Computed values

r2SCAN meta-GGA run on Li₂Ag₆Al (space group P4₂/mnm) finished: bulk modulus = 81 GPa